First-principles data

We ran ωB97M-V/SMD//B3LYP-D4 on the fourth intermediate in the aqueous cleavage of the Si-N bond of Si(NH2)2(OH)-NHSiH3 (a cluster model of silicon nitride) by HF with H3O⁺ (3 further explicit waters, etchant at 1 mol/L, its parts already together, associative path; at this point: adduct) and found that its bond order (Wiberg) of the Si–N linkage to the departing fragment is 0.46, its partial charge on the central Si from IAO population analysis is 1.82 e, its IAO charge on the leaving N is -0.93 e and its Wiberg index of the Si–F bond just formed is 0.50.
When the second transition state for Si–N bond cleavage in Si(OH)3-NHCH3 (SiCN cluster model) by H3PO4 in aqueous solution (3 further explicit waters, etchant at 1 mol/L, associative path; at this point: Si-N breaks and H transfer) is calculated with ωB97M-V/SMD//B3LYP-D4, the bond order (Wiberg) of the Si–N linkage to the departing fragment is 0.10, the partial charge on the central Si from IAO population analysis is 1.93 e and the IAO charge on the leaving N is -0.69 e.
When TS1 for Si–N bond cleavage in Si(NH2)3-N(CH3)2 (SiCN cluster model) by aqueous OH⁻ (3 further explicit waters, etchant at 1 mol/L, associative path; at this point: Si-O forms and H transfer) is calculated with ωB97M-V/SMD//B3LYP-D4, the bond order (Wiberg) of the Si–N linkage to the departing fragment is 0.63, the partial charge on the central Si from IAO population analysis is 1.68 e, the IAO charge on the leaving N is -0.66 e and the WBI(Si–O, forming) is 0.23.
We ran ωB97M-V/SMD//B3LYP-D4 on the third transition state in the aqueous cleavage of the Si-N bond of Si(NH2)3-NHSiH3 (a cluster model of silicon nitride) by OH⁻ with N(CH3)4⁺ (3 further explicit waters, etchant at 1 mol/L, its parts already together, associative path; at this point: H transfer) and found that its bond order (Wiberg) of the Si–N linkage to the departing fragment is 0.49, its partial charge on the central Si from IAO population analysis is 1.70 e and its IAO charge on the leaving N is -1.01 e.
We ran ωB97M-V/SMD//B3LYP-D4 on the third intermediate in the aqueous cleavage of the Si-N bond of Si(OH)2F-NHSiH3 (a cluster model of silicon nitride) by OH⁻ (3 further explicit waters, etchant at 1 mol/L, associative path; at this point: adduct) and found that its bond order (Wiberg) of the Si–N linkage to the departing fragment is 0.33, its partial charge on the central Si from IAO population analysis is 1.86 e and its IAO charge on the leaving N is -0.94 e.
We ran ωB97M-V/SMD//B3LYP-D4 on the second intermediate in the aqueous cleavage of the Si-N bond of Si(OH)3-NH2 (a cluster model of silicon nitride) by water (4 further explicit waters, in pure water, associative path; at this point: adduct) and found that its bond order (Wiberg) of the Si–N linkage to the departing fragment is 0.40, its partial charge on the central Si from IAO population analysis is 1.86 e and its IAO charge on the leaving N is -0.76 e.
We ran ωB97M-V/SMD//B3LYP-D4 on the fourth intermediate in the aqueous cleavage of the Si-N bond of Si(NH2)3-N(SiH3)2 (a cluster model of silicon nitride) by water (helped by HF) (3 further explicit waters, etchant at 1 mol/L, associative path; at this point: adduct) and found that its bond order (Wiberg) of the Si–N linkage to the departing fragment is 0.60, its partial charge on the central Si from IAO population analysis is 1.70 e and its IAO charge on the leaving N is -1.32 e.
When the seventh intermediate in the aqueous cleavage of the Si-N bond of Si(NH2)3-NHSi(CH3)3 (a cluster model of SiCN) by H3PO4 (3 further explicit waters, etchant at 1 mol/L, associative path; at this point: adduct) is calculated with ωB97M-V/SMD//B3LYP-D4, the bond order (Wiberg) of the Si–N linkage to the departing fragment is 0.49, the partial charge on the central Si from IAO population analysis is 1.73 e and the IAO charge on the leaving N is -0.90 e.
When the intermediate in the aqueous cleavage of the Si-N bond of Si(OH)3-NHSi(OH)3 (a cluster model of silicon nitride) by water (helped by H3PO4) (3 further explicit waters, etchant at 1 mol/L, associative path; at this point: adduct) is calculated with ωB97M-V/SMD//B3LYP-D4, the bond order (Wiberg) of the Si–N linkage to the departing fragment is 0.42, the partial charge on the central Si from IAO population analysis is 1.86 e and the IAO charge on the leaving N is -0.97 e.
When the third intermediate in the aqueous cleavage of the Si-N bond of Si(NH2)2F-NHSiH3 (a cluster model of silicon nitride) by water (helped by NH4⁺) (3 further explicit waters, etchant at 1 mol/L, associative path; at this point: adduct) is calculated with ωB97M-V/SMD//B3LYP-D4, the bond order (Wiberg) of the Si–N linkage to the departing fragment is 0.76, the partial charge on the central Si from IAO population analysis is 1.81 e, the IAO charge on the leaving N is -1.19 e and the Wiberg index of the Si–O bond just formed is 0.67.
We ran ωB97M-V/SMD//B3LYP-D4 on the fourth intermediate in the aqueous cleavage of the Si-N bond of Si(OSiH3)2(NH2)-NHSiH3 (a cluster model of silicon oxynitride) by water (helped by H3PO4) (3 further explicit waters, etchant at 1 mol/L, associative path; at this point: adduct) and found that its bond order (Wiberg) of the Si–N linkage to the departing fragment is 0.44, its partial charge on the central Si from IAO population analysis is 1.77 e and its IAO charge on the leaving N is -0.91 e.
We ran ωB97M-V/SMD//B3LYP-D4 on the second transition state for Si–N bond cleavage in Si(OH)3-NHSi(CH3)3 (SiCN cluster model) by H3PO4 in aqueous solution (3 further explicit waters, etchant at 1 mol/L, associative path; at this point: Si-N breaks and H transfer) and found that its bond order (Wiberg) of the Si–N linkage to the departing fragment is 0.22, its partial charge on the central Si from IAO population analysis is 1.90 e and its IAO charge on the leaving N is -0.97 e.
When the fifth transition state in the aqueous cleavage of the Si-N bond of Si(OH)3-N(SiH3)2 (a cluster model of silicon nitride) by HF with H3PO4 (3 further explicit waters, etchant at 1 mol/L, its parts already together, associative path; at this point: Si-N breaks) is calculated with ωB97M-V/SMD//B3LYP-D4, the bond order (Wiberg) of the Si–N linkage to the departing fragment is 0.22, the partial charge on the central Si from IAO population analysis is 1.94 e and the IAO charge on the leaving N is -1.14 e.
We ran ωB97M-V/SMD//B3LYP-D4 on the second intermediate in the aqueous cleavage of the Si-N bond of Si(NH2)3-NHSi(OH)3 (a cluster model of silicon nitride) by F⁻ (3 further explicit waters, etchant at 1 mol/L, associative path; at this point: adduct) and found that its bond order (Wiberg) of the Si–N linkage to the departing fragment is 0.73, its partial charge on the central Si from IAO population analysis is 1.76 e, its IAO charge on the leaving N is -1.22 e and its Wiberg index of the Si–F bond just formed is 0.47.
We ran ωB97M-V/SMD//B3LYP-D4 on the fourth intermediate in the aqueous cleavage of the Si-N bond of Si(NH2)F2-NH2 (a cluster model of silicon nitride) by HF (3 further explicit waters, etchant at 1 mol/L, associative path; at this point: adduct) and found that its bond order (Wiberg) of the Si–N linkage to the departing fragment is 0.45, its partial charge on the central Si from IAO population analysis is 1.93 e, its IAO charge on the leaving N is -0.76 e and its Wiberg index of the Si–O bond just formed is 0.57.
When the second reaction intermediate for Si–N bond cleavage by HF in the silicon nitride cluster model Si(NH2)(OH)2-NHSiH3 in aqueous solution (3 further explicit waters, etchant at 1 mol/L, associative path; at this point: adduct) is calculated with ωB97M-V/SMD//B3LYP-D4, the bond order (Wiberg) of the Si–N linkage to the departing fragment is 0.47, the partial charge on the central Si from IAO population analysis is 1.88 e, the IAO charge on the leaving N is -0.96 e and the Wiberg index of the Si–F bond just formed is 0.56.
When the first transition state in the aqueous cleavage of the Si-N bond of Si(OH)2-NH in the ring Si(OH)2NH(SiH2NH) (a cluster model of silicon nitride) by water (3 further explicit waters, in pure water, associative path; at this point: Si-O forms) is calculated with ωB97M-V/SMD//B3LYP-D4, the bond order (Wiberg) of the Si–N linkage to the departing fragment is 0.43, the partial charge on the central Si from IAO population analysis is 1.78 e, the IAO charge on the leaving N is -0.96 e and the WBI(Si–O, forming) is 0.19.
We ran ωB97M-V/SMD//B3LYP-D4 on the first TS of Si-N bond scission by H3PO4 in aqueous solution (SiH(OH)2-NHSiH3 cluster model of silicon nitride) (3 further explicit waters, etchant at 1 mol/L, associative path; at this point: Si-O forms and H transfer) and found that its bond order (Wiberg) of the Si–N linkage to the departing fragment is 0.43, its partial charge on the central Si from IAO population analysis is 1.60 e, its IAO charge on the leaving N is -0.94 e and its WBI(Si–O, forming) is 0.39.
When the third intermediate in the aqueous cleavage of the Si-N bond of Si(NHSiH3)2F-NHSiH3 (a cluster model of silicon nitride) by H3PO4 (3 further explicit waters, etchant at 1 mol/L, associative path; at this point: adduct) is calculated with ωB97M-V/SMD//B3LYP-D4, the bond order (Wiberg) of the Si–N linkage to the departing fragment is 0.50, the partial charge on the central Si from IAO population analysis is 1.79 e, the IAO charge on the leaving N is -0.94 e and the Wiberg index of the Si–O bond just formed is 0.47.
When the third intermediate in the aqueous cleavage of the Si-N bond of Si(NH2)2F-NHSiH3 (a cluster model of silicon nitride) by H2O2 (keeping its O-O bond) (3 further explicit waters, etchant at 1 mol/L, associative path; at this point: adduct) is calculated with ωB97M-V/SMD//B3LYP-D4, the bond order (Wiberg) of the Si–N linkage to the departing fragment is 0.73, the partial charge on the central Si from IAO population analysis is 1.81 e, the IAO charge on the leaving N is -1.17 e and the Wiberg index of the Si–O bond just formed is 0.68.
When the second intermediate in the aqueous cleavage of the Si-N bond of Si(NH2)2-NH in the ring Si(NH2)2NH(SiH2NH)2 (a cluster model of silicon nitride) by F⁻ (3 further explicit waters, etchant at 1 mol/L, associative path; at this point: adduct) is calculated with ωB97M-V/SMD//B3LYP-D4, the bond order (Wiberg) of the Si–N linkage to the departing fragment is 0.71, the partial charge on the central Si from IAO population analysis is 1.75 e, the IAO charge on the leaving N is -1.19 e and the Wiberg index of the Si–F bond just formed is 0.47.
We ran ωB97M-V/SMD//B3LYP-D4 on the fifth intermediate in the aqueous cleavage of the Si-N bond of Si(NH2)3-NH2 (a cluster model of silicon nitride) by HF with acetic acid (3 further explicit waters, etchant at 1 mol/L, its parts already together, associative path; at this point: adduct) and found that its bond order (Wiberg) of the Si–N linkage to the departing fragment is 0.47, its partial charge on the central Si from IAO population analysis is 1.78 e and its IAO charge on the leaving N is -0.76 e.
We ran ωB97M-V/SMD//B3LYP-D4 on transition state 1 of the Si(NHSiH3)F2-NHSiH3 + OH⁻ reaction in water (Si-N cleavage, silicon nitride cluster model) (3 further explicit waters, etchant at 1 mol/L, associative path; at this point: Si-O forms and H transfer) and found that its bond order (Wiberg) of the Si–N linkage to the departing fragment is 0.81, its partial charge on the central Si from IAO population analysis is 1.92 e, its IAO charge on the leaving N is -1.20 e and its WBI(Si–O, forming) is 0.12.
We ran ωB97M-V/SMD//B3LYP-D4 on the first transition state in the aqueous cleavage of the Si-N bond of Si(OSiH3)3-NHSiH3 (a cluster model of silicon oxynitride) by acid hydrolysis with H3O⁺ (3 further explicit waters, etchant at 1 mol/L, associative path; at this point: Si-O forms) and found that its bond order (Wiberg) of the Si–N linkage to the departing fragment is 0.52, its partial charge on the central Si from IAO population analysis is 1.89 e, its IAO charge on the leaving N is -0.95 e and its WBI(Si–O, forming) is 0.18.
We ran ωB97M-V/SMD//B3LYP-D4 on transition state 1 of the Si(NH2)2F-NHSiH3 + HF2⁻ reaction in water (Si-N cleavage, silicon nitride cluster model) (2 further explicit waters, etchant at 1 mol/L, associative path; at this point: Si-F forms) and found that its bond order (Wiberg) of the Si–N linkage to the departing fragment is 0.77, its partial charge on the central Si from IAO population analysis is 1.85 e, its IAO charge on the leaving N is -1.20 e and its WBI(Si–F, forming) is 0.12.
We ran ωB97M-V/SMD//B3LYP-D4 on the second transition state in the aqueous cleavage of the Si-N bond of Si(OH)3-NH2 (a cluster model of silicon nitride) by F⁻ with NH4⁺ (3 further explicit waters, etchant at 1 mol/L, its parts already together, associative path; at this point: Si-N breaks) and found that its bond order (Wiberg) of the Si–N linkage to the departing fragment is 0.13, its partial charge on the central Si from IAO population analysis is 1.95 e and its IAO charge on the leaving N is -0.84 e.
We ran ωB97M-V/SMD//B3LYP-D4 on aqueous Si(OH)3-NHSiH3 (before any attack on the bond shown by the dash) and found that its bond order (Wiberg) of the Si–N linkage to the departing fragment is 0.78, its partial charge on the central Si from IAO population analysis is 1.91 e, its IAO charge on the leaving N is -1.22 e, its E_HOMO is -9.897 eV and its LUMO eigenvalue (state may have diffuse character) is 0.642 eV.
We ran ωB97M-V/SMD//B3LYP-D4 on the second intermediate in the aqueous cleavage of the Si-N bond of Si(OH)F2-NHSiH3 (a cluster model of silicon nitride) by HF with H3O⁺ (3 further explicit waters, etchant at 1 mol/L, its parts already together, associative path; at this point: adduct) and found that its bond order (Wiberg) of the Si–N linkage to the departing fragment is 0.44, its partial charge on the central Si from IAO population analysis is 2.00 e and its IAO charge on the leaving N is -0.94 e.
When the sixth intermediate in the aqueous cleavage of the Si-N bond of Si(NH2)2F-NHSiH3 (a cluster model of silicon nitride) by acid hydrolysis with H3O⁺ (6 further explicit waters, etchant at 1 mol/L, associative path; at this point: adduct) is calculated with ωB97M-V/SMD//B3LYP-D4, the bond order (Wiberg) of the Si–N linkage to the departing fragment is 0.45, the partial charge on the central Si from IAO population analysis is 1.81 e and the IAO charge on the leaving N is -0.93 e.
We ran ωB97M-V/SMD//B3LYP-D4 on the third intermediate in the aqueous cleavage of the Si-N bond of SiF3-NHSiH3 (a cluster model of silicon nitride) by HF with H3PO4 (3 further explicit waters, etchant at 1 mol/L, its parts already together, associative path; at this point: adduct) and found that its bond order (Wiberg) of the Si–N linkage to the departing fragment is 0.45, its partial charge on the central Si from IAO population analysis is 1.97 e, its IAO charge on the leaving N is -0.94 e and its Wiberg index of the Si–O bond just formed is 0.43.
When the first transition state in the aqueous cleavage of the Si-N bond of Si(NH2)(OH)2-NH2 (a cluster model of silicon nitride) by acid hydrolysis with H3O⁺ (3 further explicit waters, etchant at 1 mol/L, associative path; at this point: Si-O forms) is calculated with ωB97M-V/SMD//B3LYP-D4, the bond order (Wiberg) of the Si–N linkage to the departing fragment is 0.54, the partial charge on the central Si from IAO population analysis is 1.88 e, the IAO charge on the leaving N is -0.79 e and the WBI(Si–O, forming) is 0.05.
When the first TS of Si-N bond scission by HF in aqueous solution (Si(NHSiH3)F2-NHSiH3 cluster model of silicon nitride) (3 further explicit waters, etchant at 1 mol/L, associative path; at this point: Si-F forms and 2 H transfers) is calculated with ωB97M-V/SMD//B3LYP-D4, the bond order (Wiberg) of the Si–N linkage to the departing fragment is 0.81, the partial charge on the central Si from IAO population analysis is 1.93 e, the IAO charge on the leaving N is -1.20 e and the WBI(Si–F, forming) is 0.13.